- ordered MnS0.5Se0.5 (space group P-6m2, #187): SevenNet-l3i5 (machine-learned potential) (remark: doubtful: it relaxed to a cell whose proportions differ from the given one's by over 8%) lowest ω_opt(Γ) (< 0 if imaginary) 126.1 cm-1
- RhAl3 (space group R-3m, #166): PET-OMat-S (machine-learned potential) lowest ω_opt(Γ) (< 0 if imaginary) 114.1 cm-1